Crystal, Case, Theory, Remark, Calculated Ē_IB − E_VBM of the lowest in-gap impurity band [eV], "Calculated bottom of the lowest impurity band in the gap, above the valence band edge [eV]", Calculated upper edge of the lowest impurity band in the forbidden gap relative to the valence-band top [eV], Filling fraction of the lowest-lying in-gap impurity band [%], Lead share of the lowest impurity-derived band in the band gap [%], Weight on atoms neighboring Pb of the lowest impurity band in the band gap [%]
3C-SiC crystal (F-43m) with 3.0×10²¹ lead atoms per cubic centimeter incorporated on 6.25% of its carbon sites, "neutral dopants in a periodic supercell, undoped r2SCAN lattice parameters, without SOC", LAK on r2SCAN geometries, not checked against measurements; the doped cell is a semimetal; the valence band edge is ill-defined, 0.71, 0.49, 1.21, 100, 33, 24